| crystal | space group | system | method | formation energy per atom [eV per atom] |
|---|---|---|---|---|
| KAgO | I4/mmm | - | DFT (r2SCAN) | -0.9 |
| cobalt dioxide | P-3m1 | - | DFT-PBE | -0.9 |
| Mn2Fe4Ir3Pt3 | P4/mmm | - | DFT-PBE | -0.2 |
| Y8P3I8 | R-3m | - | r2SCAN+rVV10 | -1.6 |
| Sc2CrBe3 | R-3m | no spin | DFT (r2SCAN) | 0.1 |
| EuNbO3 | Pm-3m | - | DFT-PBE | -2.8 |
| CoBC4N4 | C2/c | - | DFT-PBEsol | 0.2 |
| CdAlSiN3 | Cc | - | HSEsol | -1.0 |
| K2Tl2Al3F13 | P2/m | - | r2SCAN+rVV10 | -3.4 |
| lithium beryllium phosphate | R3 | - | DFT (r2SCAN) | -2.7 |
| CdFeF5 | C2/c | - | DFT (r2SCAN) | -2.5 |
| LiCaC2N | Cm | - | DFT (r2SCAN) | -0.6 |
| monoclinic double perovskite barium neodymium niobate | C2/m | - | DFT-PBE | -3.0 |
| ZnMn2O3 | I-4m2 | - | DFT (r2SCAN) | -1.8 |
| CaPuF6 | Amm2 | - | DFT (r2SCAN) | -4.0 |
| ZrMnIr2 | Fm-3m | - | DFT (r2SCAN) | -0.7 |